- Co2CuPtNi3 intermetallic (P-1): EAM (force field) transverse speed of sound in a polycrystal 2.430 km/s, elastic Debye temperature 361.1 K
- La4Zn3Si5 (P-6m2), Ga substituting for Zn (site 1 of 2), 1 in 9: PET-OMAD-S (machine-learned potential) substitution energy -0.32 eV
- Hf2 S5 Se1 Sn1, vanadium substituting for Hf (next to 6 S) in a sheet, 1-in-6 replacement: HSE06 electron affinity 5.71 eV
- ordered Sc0.25In0.5Ga0.25N (R3m), Mg_In defect (site 2 of 2), 1-in-8 replacement: r2SCAN substitution energy -1.11 eV
- Cd2 Mg1 Se1 Te2 (P1): vdW-DF-C09 (remark: doubtful: it includes the strain energy of another functional's geometry) energy of mixing from MgCd2Te3 and MgCd2Se3 in the Cc structure 11.1 meV/atom
- As1 P1 Ru1 (P2/m), neutral As_Ru defect (next to 2 As and 4 P), pure-element reservoirs, 24-atom supercell: WC (remark: doubtful: it includes the strain energy of another functional's geometry) defect formation energy 4.17 eV
- Y2CrFe intermetallic (R3m): HSE06 density of states within about 0.4 eV of the Fermi level 0.762 states/eV per atom
- Ta4Ru (I4/m), (110) surface, 10.2 Å film: rev-vdW-DF2 density of states within about 0.2 eV of the Fermi level 1.094 states/eV per atom
- Zn4RuO6 (zinc ruthenium oxide) (R-3c): v2-sregTM spin polarisation near the Fermi level -95.66 %, largest spin moment on one atom 1.468 μB
- ordered Mg0.5Cd0.5S0.75Te0.25 (P3m1), P_Te defect, 1-in-4 replacement: BEEF-vdW (remark: doubtful: the moment doesn't fit the electron count, so bands are partly filled on this k-mesh) calculated widest gap near the Fermi level 0.332 eV, calculated gap between filled and empty levels 0.000 eV
- Hf3Nb3Pd4Al6 intermetallic (Amm2): PBEsol density of states within about 0.4 eV of the Fermi level 0.579 states/eV per atom, energy of mixing from Hf3Pd2Al3 and Nb3Pd2Al3 in the P-62m structure 13.14 meV/atom
- Pd2Au3In intermetallic (Fddd): HISS density of states within about 0.4 eV of the Fermi level 0.235 states/eV per atom
- Na2PtI6 (R-3): r2SCAN+D3(BJ) volume 34.8 Å³/atom
- Mg2SnZnO4 (magnesium tin zinc oxide) (Pmm2), Cu_Zn defect, 1-in-4 replacement: mBEEF net spin moment of the cell 1 μB, largest spin moment on one atom 0.520 μB
- TiPdNiSn intermetallic (F-43m), (1 1 0)-oriented surface, film thickness 8.8 Å: WC density of states within about 0.2 eV of the Fermi level 0.886 states/eV per atom
- CaAgF4 (calcium silver fluoride) (I41/a): PBEsol volume 13.7 Å³/atom
- AgAuCl4 (silver gold chloride) (C2/c), sheet, 1L: r2SCAN calculated smallest direct gap 1.301 eV
- Ti2RuNiGe2 (Pmn21), (100) surface, 3.8 Å film: r2SCAN surface energy 1.94 J/m2
- NiAs-type MgTe, Au_Mg defect, 1-in-24 replacement: r2SCAN lattice constant a 4.208 Å, lattice constant c 6.858 Å, mean distance from the doped site to its 6 nearest neighbours 2.987 Å, change in volume per atom -0.075 %
- NiI3 (nickel iodide) (R-3): r2SCAN+D3(BJ) net moment 0.25 μB/atom
- NbMo3S4Se4 (Cm), sheet, 1 layer: r2SCAN+D3(BJ) calculated band gap 0.00 eV
- TaCo2Ni intermetallic (R-3m): MACE-MPA-0 (machine-learned potential) energy of formation -0.29 eV/atom
- PdCu3 (P63/mmc), (0001) surface, 8.4 Å film: HISS calculated band gap 0.00 eV; vs measured: bulk PdCu3 (Fm-3m): band gap = 0 eV (a metal, no gap)
- LaNiGe (P4/nmm), (100) surface, 4.2 Å film: mBEEF (remark: doubtful: it includes the strain energy of another functional's geometry) surface energy 1.01 J/m2